Q: What does r²SCAN+U give for the (001) surface of lutetium copper tantalum oxide (LuCu6Ta7O22) (space group C2)?
A: The surface energy σ is 1.26 J m⁻².

Q: What does r²SCAN with independent particles and HSE06's gap give for ordered WTe0.4Se0.4S1.2 (space group P-6)?
A: The polarization anisotropy of the absorption onset is 1.14 eV, the independent-particle electronic dielectric constant is 12.51, the photovoltaic efficiency limit for an absorber thickness of 500 nm is 27.2 % and the α at λ = 589 nm is 3.25 per μm.